First-principles data

LAK on r2SCAN geometries run on low-density amorphous InGaZnO4 (4.75 g/cm³), O atom (bonded to 2 Ga and 1 Zn; 2.79 Å from the defect) at an O vacancy holding one H (charge +1; as H on metal; the missing O was bonded to 2 In and 1 Ga; nearest metals Ga at 1.7 Å, In at 2.0 Å, In at 2.4 Å, Ga at 3.3 Å and Zn at 3.8 Å) (remark: such values missed their lab check; a learned potential made the glass) finished: nuclear quadrupole coupling constant C_Q of ¹⁷O = 5.09 MHz
LAK on r2SCAN geometries run on amorphous Ga-Zn-O with Ga:Zn = 1:5, O atom (bonded to 4 Zn; 3.84 Å from the defect) at an O vacancy (charge +2; the missing O was bonded to 4 Zn; nearest metals Zn at 2.3 Å, Zn at 2.7 Å, Zn at 2.8 Å, Zn at 3.4 Å and Zn at 3.7 Å) (remark: such values missed their lab check; a learned potential made the glass) finished: nuclear quadrupole coupling constant C_Q of ¹⁷O = -2.83 MHz